Calculations on Cu on Si's site in diamond cubic Si [Fd-3m] (in its lowest form at each charge) with HSE06 hybrid DFT (remark: the spin is unsure; a charge isn't stable at this strain) yield a strain-induced change in formation energy of the defect in charge state +1 with the Fermi level at the valence band maximum, most favourable orientation, (001) biaxial strain of +2% of 10 meV. Calculations on a N vacancy (VN) in c-boron nitride (in its lowest form at each charge) with HSE06 hybrid DFT (remark: a charge isn't stable at this strain; not checked against measurements) yield a formation energy relative to the unstrained crystal at +2% biaxial strain in the (001) plane, most stable orientation, defect charge 0 of -83 meV. Calculations on the P-vacancy pair (PGe–VSi) in zinc-blende Si₀.₅Ge₀.₅ [#216] (an ordered alloy, in its lowest form at each charge) with HSE06 hybrid DFT (remark: it may have changed its form; a charge isn't stable at this strain; not checked against measurements) yield a strain-induced change in formation energy of the defect in charge state +1 with the Fermi level at the valence band maximum, most favourable orientation, (001) biaxial strain of +2% of 237 meV. Calculations on an O interstitial (Oᵢ) in gallium monoarsenide (in its lowest form at each charge) with HSE06 hybrid DFT (remark: it may have changed its form) yield a formation energy relative to the unstrained crystal at +2% biaxial strain in the (001) plane, most stable orientation, defect charge 0 of -160 meV and a strain-induced shift in formation energy for the lowest-energy defect orientation, uniaxial stress along [110], +1% strain, q = 0 of -74 meV. Calculations on N on the O site (NO) in cubic red copper oxide [#224] (in its lowest form at each charge) with HSE06 hybrid DFT (remark: the supercell may bias an open shell's anisotropy; a charge isn't stable at this strain; not checked against measurements) yield a strain-induced change in formation energy of the defect in charge state +1 with the Fermi level at the valence band maximum, most favourable orientation, (001) biaxial strain of +2% of 66 meV.